Computed values

Within DFT (r2SCAN), Mg₆CdZn (I4/mmm, tetragonal) is found to have a volume of 21.0 Å³ per atom.
Sr₂CdO₃ (Imm2, orthorhombic) was studied in DFT (r2SCAN) (remark: without LO-TO splitting), where its top optical phonon equals 486 cm⁻¹.